{"compound": "a 6-atom Bi cluster on Rh(111)", "system": "lowest heaped or upright form", "method": "DFT-PBEsol", "minimum intra-cluster Bi-Bi bond length [Å]": 2.79, "distance to the nearest surface Rh atom [Å]": 2.59, "net atomic charge summed over the cluster, Bader method [e]": 1.46, "Hirshfeld net spin population N↑ − N↓ of the cluster [μB]": 0.0, "E_adh (vs. isolated cluster at its as-adsorbed geometry, positive if bound) [eV]": 9.86}